{"formula": "Ca₃Au₄", "sg": "R3̄", "case": "(145̄0)-oriented surface", "xc": "r²SCAN", "work function φ [eV]": 3.15}